Simulation summary

Q: What does r2SCAN on HSE06 geometries give for W_Hf–Ba_Hf in m-hafnium(IV) oxide (charge +1, spin 1/2, about C1 symmetry, nucleus: Hf with 8 O at 2.02 to 2.88 Å, 2.17 Å from the atom with the most spin) (remark: a lower, rearranged state exists)?
A: The net spin on the atom (in its Voronoi cell) is -0.007 electrons.

Q: What does HSE06 give for an Au_Si center in 4H-carborundum (4H polytype, charge +1, spin 1, on the hexagonal site of Si, about Cs symmetry, nucleus: Si with 4 C at 1.86 to 1.88 Å, 1.86 Å from the atom with the most spin, mean of 2 alike) (remark: the ground state is unsure)?
A: The net spin on the atom (in its Voronoi cell) is 0.009 electrons, the net s spin on the atom (in its PAW sphere) is -0.002 electrons, the net p spin on the atom (in its PAW sphere) is -0.004 electrons and the net d spin on the atom (in its PAW sphere) is 0.007 electrons.